DFT results

| Crystal | Case | Method | Remark | Result |
|---|---|---|---|---|
| InGaZnO4 (R3m) with Nb on 6.25% of the Zn sites (7.7×10²⁰ cm⁻³) | crystal with Ga and Zn in separate layers, periodic array of neutral dopants, at the undoped r2SCAN lattice, no spin-orbit coupling | TASK on r²SCAN geometries | the same calculation in HSE06 missed its lab check; dopant states pin the Fermi level, so the carrier count is an estimate | optical effective mass along c (undoped host with as many electrons in rigid bands) 0.439 m_e; optical effective mass perpendicular to c (undoped host with as many electrons in rigid bands) 0.413 m_e |
| Si3Ge (P-4m2) with B on 4.17% of the Si sites (1.5×10²¹ cm⁻³) | ordered alloy, periodic array of neutral dopants, site beside 4 Si, at the undoped r2SCAN lattice, site symmetry -42m, no spin-orbit coupling | TASK on r²SCAN geometries | the same calculation in HSE06 missed its lab check; another form is close in energy, and other methods may prefer it | optical effective mass along c (undoped host with as many holes in rigid bands) 0.344 m_e; optical effective mass perpendicular to c (undoped host with as many holes in rigid bands) 0.343 m_e |
| InGaZnO4 (R3m) with La on 25% of the Zn sites (3.1×10²¹ cm⁻³) | crystal with Ga and Zn in separate layers, periodic array of neutral dopants, at the undoped r2SCAN lattice, no spin-orbit coupling | HSE06 on r²SCAN geometries | this method missed its lab check | optical effective mass along c (undoped host with as many electrons in rigid bands) 1.05 m_e; optical effective mass perpendicular to c (undoped host with as many electrons in rigid bands) 0.532 m_e |
| heavily doped InGaZnO₄ (R3m) in which 3.1×10²¹ tin atoms per cm³ replace 25% of the gallium atoms | non-SOC calculation, crystal with distinct Ga and Zn layers, ordered array of charge-neutral dopants, undoped lattice constants from r2SCAN | HSE06 on r²SCAN geometries | this method missed its lab check | optical effective mass along c (undoped host with as many electrons in rigid bands) 1.05 m_e; optical effective mass perpendicular to c (undoped host with as many electrons in rigid bands) 0.532 m_e |
| GaN in the P63mc structure containing 6.1×10²⁰ tellurium impurities per cubic centimeter on 1.39% of the nitrogen lattice positions | periodic neutral impurities, r2SCAN lattice of the undoped host, spin-orbit coupling neglected | TASK on r²SCAN geometries | the same calculation in HSE06 missed its lab check | optical effective mass along c (undoped host with as many electrons in rigid bands) 0.333 m_e; optical effective mass perpendicular to c (undoped host with as many electrons in rigid bands) 0.379 m_e |
| Br-doped 2H-WS₂ (P63/mmc, 6.25% of S sites substituted, 2.3×10²¹ cm⁻³) | bulk layered compound, periodic impurities in the neutral charge state, lattice vectors from r2SCAN+rVV10 before doping, SOC off | HSE06 on r²SCAN+rVV10 geometries | this method missed its lab check | optical effective mass along c (undoped host with as many electrons in rigid bands) 0.772 m_e; optical effective mass perpendicular to c (undoped host with as many electrons in rigid bands) 0.534 m_e |
| hexagonal GaN (P63mc) with Be substituting for 6.25% of the Ga atoms (2.7×10²¹ cm⁻³) | periodic neutral impurities, r2SCAN lattice of the undoped host, spin-orbit coupling neglected | DFT (r2SCAN) | the same calculation in HSE06 missed its lab check | optical effective mass along c (undoped host with as many holes in rigid bands) 1.42 m_e; optical effective mass perpendicular to c (undoped host with as many holes in rigid bands) 1.44 m_e |
| Si₃Ge (space group P-4m2) with substitutional P occupying 6.25% of the Ge sublattice (7.5×10²⁰ atoms/cm³) | non-SOC calculation, ordered alloy host at its undoped r2SCAN lattice constants, periodic neutral impurity array | DFT (r2SCAN) | the same calculation in HSE06 missed its lab check | optical effective mass along c (undoped host with as many electrons in rigid bands) 0.426 m_e; optical effective mass perpendicular to c (undoped host with as many electrons in rigid bands) 0.453 m_e |
| antimony-doped 4H-SiC (P6_3mc) containing 1.0×10²¹ cm⁻³ of substitutional Sb_Si (2.08% of that sublattice) | charge-neutral periodic doping, hexagonal site bonded to 4 carbon atoms, cell fixed to the undoped r2SCAN lattice, dopant site symmetry 3m, no spin-orbit interaction | TASK on r²SCAN geometries | the same calculation in HSE06 missed its lab check; another form is close in energy, and other methods may prefer it | optical effective mass along c (undoped host with as many electrons in rigid bands) 0.554 m_e; optical effective mass perpendicular to c (undoped host with as many electrons in rigid bands) 0.371 m_e |
| Ta-substituted SnO₂ (P42/mnm, Sn-site dopant fraction x = 4.17%, N_Ta = 1.1×10²¹ cm⁻³) | periodic neutral impurities, r2SCAN lattice of the undoped host, spin-orbit coupling neglected | TASK on r²SCAN geometries | the same calculation in HSE06 missed its lab check | optical effective mass along c (undoped host with as many electrons in rigid bands) 0.366 m_e; optical effective mass perpendicular to c (undoped host with as many electrons in rigid bands) 0.442 m_e |
| 2H-WS2 (P63/mmc) with As on 1% of the S sites (3.7×10²⁰ cm⁻³) | bulk layered crystal, periodic array of neutral dopants, at the undoped r2SCAN+rVV10 lattice, no spin-orbit coupling | LAK on r²SCAN+rVV10 geometries | the same calculation in HSE06 missed its lab check | optical effective mass along c (undoped host with as many holes in rigid bands) 0.753 m_e; optical effective mass perpendicular to c (undoped host with as many holes in rigid bands) 0.665 m_e |
| InGaZnO4 (R3m) with H on 1.56% of the O sites (7.7×10²⁰ cm⁻³) | crystal with Ga and Zn in separate layers, periodic array of neutral dopants, site beside 1 Ga and 3 Zn, at the undoped r2SCAN lattice, no spin-orbit coupling | TASK on r²SCAN geometries | the same calculation in HSE06 missed its lab check | optical effective mass along c (undoped host with as many electrons in rigid bands) 0.414 m_e; optical effective mass perpendicular to c (undoped host with as many electrons in rigid bands) 0.396 m_e |
| 4H polytype of SiC (P6₃mc) in which aluminum occupies 0.781% of the silicon sites (3.8×10²⁰ dopants per cm³) | charge-neutral periodic doping, hexagonal site bonded to 4 carbon atoms, cell fixed to the undoped r2SCAN lattice, dopant site symmetry 3m, no spin-orbit interaction | DFT (r2SCAN) | the same calculation in HSE06 missed its lab check; another form is close in energy, and other methods may prefer it | optical effective mass along c (undoped host with as many holes in rigid bands) 1.22 m_e; optical effective mass perpendicular to c (undoped host with as many holes in rigid bands) 1.17 m_e |
| hexagonal ZnO (P63mc) with La substituting for 6.25% of the Zn atoms (2.6×10²¹ cm⁻³) | periodic neutral impurities, r2SCAN lattice of the undoped host, spin-orbit coupling neglected | LAK on r²SCAN geometries | the same calculation in HSE06 missed its lab check | optical effective mass along c (undoped host with as many electrons in rigid bands) 0.567 m_e; optical effective mass perpendicular to c (undoped host with as many electrons in rigid bands) 0.586 m_e |
| hexagonal ZnO (P63mc) with Mo substituting for 2.78% of the Zn atoms (1.2×10²¹ cm⁻³) | periodic dopant array, charge state q = 0, cell fixed to the undoped r2SCAN lattice, local symmetry 3m, no SOC | LAK on r²SCAN geometries | the same calculation in HSE06 missed its lab check | optical effective mass along c (undoped host with as many electrons in rigid bands) 0.549 m_e; optical effective mass perpendicular to c (undoped host with as many electrons in rigid bands) 0.567 m_e |
| 4H polytype of SiC (P6₃mc) in which phosphorus occupies 1.56% of the silicon sites (7.6×10²⁰ dopants per cm³) | neutral dopant in a periodic supercell, quasi-cubic site with 4 C neighbors, undoped r2SCAN lattice parameters, 3m site symmetry, without SOC | HSE06 on r²SCAN geometries | this method missed its lab check; another form is close in energy, and other methods may prefer it | optical effective mass along c (undoped host with as many electrons in rigid bands) 0.559 m_e; optical effective mass perpendicular to c (undoped host with as many electrons in rigid bands) 0.364 m_e |
| 2H-WSe2 (P63/mmc) with As on 2.08% of the Se sites (6.7×10²⁰ cm⁻³) | bulk layered crystal, periodic array of neutral dopants, at the undoped r2SCAN+rVV10 lattice, no spin-orbit coupling | TASK on r²SCAN+rVV10 geometries | the same calculation in HSE06 missed its lab check | optical effective mass along c (undoped host with as many holes in rigid bands) 1.18 m_e; optical effective mass perpendicular to c (undoped host with as many holes in rigid bands) 0.708 m_e |
| P-4m2 Si₃Ge with 2.5×10²⁰ In atoms/cm³ occupying 2.08% of the Ge positions | non-SOC calculation, ordered alloy host at its undoped r2SCAN lattice constants, periodic neutral impurity array | DFT (r2SCAN) | the same calculation in HSE06 missed its lab check | optical effective mass along c (undoped host with as many holes in rigid bands) 0.314 m_e; optical effective mass perpendicular to c (undoped host with as many holes in rigid bands) 0.319 m_e |
| heavily doped InGaZnO₄ (R3m) in which 1.4×10²¹ tungsten atoms per cm³ replace 11.1% of the gallium atoms | crystal with separate Ga and Zn layers, neutral dopants in a periodic supercell, undoped r2SCAN lattice parameters, Cs site symmetry, without SOC | HSE06 on r²SCAN geometries | this method missed its lab check; another form is close in energy, and other methods may prefer it | optical effective mass along c (undoped host with as many electrons in rigid bands) 0.534 m_e; optical effective mass perpendicular to c (undoped host with as many electrons in rigid bands) 0.424 m_e |
| heavily doped InGaZnO₄ (R3m) in which 3.1×10²¹ titanium atoms per cm³ replace 25% of the indium atoms | non-SOC calculation, crystal with distinct Ga and Zn layers, ordered array of charge-neutral dopants, undoped lattice constants from r2SCAN | TASK on r²SCAN geometries | the same calculation in HSE06 missed its lab check; dopant states pin the Fermi level, so the carrier count is an estimate | optical effective mass along c (undoped host with as many electrons in rigid bands) 0.325 m_e; optical effective mass perpendicular to c (undoped host with as many electrons in rigid bands) 0.324 m_e |
| InGaZnO₄ (space group R3m) with 6.25% W substitution on the In sublattice (7.7×10²⁰ cm⁻³) | crystal with Ga and Zn in separate layers, periodic array of neutral dopants, at the undoped r2SCAN lattice, site symmetry 3m, no spin-orbit coupling | TASK on r²SCAN geometries | the same calculation in HSE06 missed its lab check; dopant states pin the Fermi level, so the carrier count is an estimate | optical effective mass along c (undoped host with as many electrons in rigid bands) 0.326 m_e; optical effective mass perpendicular to c (undoped host with as many electrons in rigid bands) 0.325 m_e |
| GaN in the P63mc structure containing 9.2×10²⁰ oxygen impurities per cubic centimeter on 2.08% of the nitrogen lattice positions | periodic neutral impurities, r2SCAN lattice of the undoped host, spin-orbit coupling neglected | LAK on r²SCAN geometries | the same calculation in HSE06 missed its lab check | optical effective mass along c (undoped host with as many electrons in rigid bands) 0.390 m_e; optical effective mass perpendicular to c (undoped host with as many electrons in rigid bands) 0.437 m_e |
| 4H polytype of SiC (P6₃mc) in which antimony occupies 1.56% of the carbon sites (7.6×10²⁰ dopants per cm³) | charge-neutral periodic doping, hexagonal site bonded to 4 silicon atoms, cell fixed to the undoped r2SCAN lattice, dopant site symmetry 3m, no spin-orbit interaction | TASK on r²SCAN geometries | the same calculation in HSE06 missed its lab check; another form is close in energy, and other methods may prefer it | optical effective mass along c (undoped host with as many electrons in rigid bands) 0.497 m_e; optical effective mass perpendicular to c (undoped host with as many electrons in rigid bands) 0.373 m_e |
| InGaZnO4 (R3m) with Hf on 6.25% of the Zn sites (7.7×10²⁰ cm⁻³) | crystal with Ga and Zn in separate layers, periodic array of neutral dopants, at the undoped r2SCAN lattice, no spin-orbit coupling | DFT (r2SCAN) | the same calculation in HSE06 missed its lab check | optical effective mass along c (undoped host with as many electrons in rigid bands) 0.606 m_e; optical effective mass perpendicular to c (undoped host with as many electrons in rigid bands) 0.458 m_e |
| GaN (P63mc) with Be on 2.08% of the Ga sites (9.2×10²⁰ cm⁻³) | periodic array of neutral dopants, at the undoped r2SCAN lattice, no spin-orbit coupling | HSE06 on r²SCAN geometries | this method missed its lab check | optical effective mass along c (undoped host with as many holes in rigid bands) 1.37 m_e; optical effective mass perpendicular to c (undoped host with as many holes in rigid bands) 1.38 m_e |
| aluminum-doped 4H-SiC (P6_3mc) containing 3.0×10²¹ cm⁻³ of substitutional Al_Si (6.25% of that sublattice) | charge-neutral periodic doping, hexagonal site bonded to 4 carbon atoms, cell fixed to the undoped r2SCAN lattice, dopant site symmetry 3m, no spin-orbit interaction | HSE06 on r²SCAN geometries | this method missed its lab check; another form is close in energy, and other methods may prefer it | optical effective mass along c (undoped host with as many holes in rigid bands) 1.03 m_e; optical effective mass perpendicular to c (undoped host with as many holes in rigid bands) 1.12 m_e |
| heavily doped InGaZnO₄ (R3m) in which 1.4×10²¹ titanium atoms per cm³ replace 11.1% of the gallium atoms | non-SOC calculation, crystal with distinct Ga and Zn layers, ordered array of charge-neutral dopants, undoped lattice constants from r2SCAN | DFT (r2SCAN) | the same calculation in HSE06 missed its lab check | optical effective mass along c (undoped host with as many electrons in rigid bands) 0.519 m_e; optical effective mass perpendicular to c (undoped host with as many electrons in rigid bands) 0.444 m_e |
| As-doped 2H-MoS₂ (P63/mmc, 6.25% of S sites substituted, 2.3×10²¹ cm⁻³) | bulk layered compound, periodic impurities in the neutral charge state, lattice vectors from r2SCAN+rVV10 before doping, SOC off | TASK on r²SCAN+rVV10 geometries | the same calculation in HSE06 missed its lab check | optical effective mass along c (undoped host with as many holes in rigid bands) 1.17 m_e; optical effective mass perpendicular to c (undoped host with as many holes in rigid bands) 0.853 m_e |
| 2H-MoSe2 (P63/mmc) with Br on 1.56% of the Se sites (5.0×10²⁰ cm⁻³) | bulk layered crystal, periodic array of neutral dopants, at the undoped r2SCAN+rVV10 lattice, no spin-orbit coupling | LAK on r²SCAN+rVV10 geometries | the same calculation in HSE06 missed its lab check | optical effective mass along c (undoped host with as many electrons in rigid bands) 0.600 m_e; optical effective mass perpendicular to c (undoped host with as many electrons in rigid bands) 0.708 m_e |
| heavily doped InGaZnO₄ (R3m) in which 1.4×10²¹ germanium atoms per cm³ replace 11.1% of the indium atoms | non-SOC calculation, crystal with distinct Ga and Zn layers, ordered array of charge-neutral dopants, undoped lattice constants from r2SCAN | LAK on r²SCAN geometries | the same calculation in HSE06 missed its lab check | optical effective mass along c (undoped host with as many electrons in rigid bands) 0.518 m_e; optical effective mass perpendicular to c (undoped host with as many electrons in rigid bands) 0.444 m_e |
| InGaZnO4 (R3m) with Zr on 4% of the Ga sites (4.9×10²⁰ cm⁻³) | crystal with Ga and Zn in separate layers, periodic array of neutral dopants, at the undoped r2SCAN lattice, no spin-orbit coupling | DFT (r2SCAN) | the same calculation in HSE06 missed its lab check | optical effective mass along c (undoped host with as many electrons in rigid bands) 0.355 m_e; optical effective mass perpendicular to c (undoped host with as many electrons in rigid bands) 0.354 m_e |
| ZnO (P63mc) with Ti on 6.25% of the Zn sites (2.6×10²¹ cm⁻³) | periodic array of neutral dopants, at the undoped r2SCAN lattice, no spin-orbit coupling | TASK on r²SCAN geometries | the same calculation in HSE06 missed its lab check; dopant states pin the Fermi level, so the carrier count is an estimate | optical effective mass along c (undoped host with as many electrons in rigid bands) 0.513 m_e; optical effective mass perpendicular to c (undoped host with as many electrons in rigid bands) 0.535 m_e |